Calculated properties

Calculations on orthorhombic AlCu2Ni (Pmm2, no. 25) (lattice fixed to that of IrNiCu2) with r2SCAN yield a near-Fermi-level density of states (DOS, window half-width ≈ 0.2 eV) of 0.415 states/eV per atom, a Fermi velocity averaged over the Fermi surface of 5.834 10⁵ m/s, a free-carrier plasma energy averaged over all directions of 6.362 eV and a directionally averaged resistivity–mean free path product of 8.711 10⁻¹⁶ Ω m².

Calculations on tetragonal BaRh2Sb2 (I4/mmm, no. 139) with TM yield a V/N of 24.0 Å³ per atom.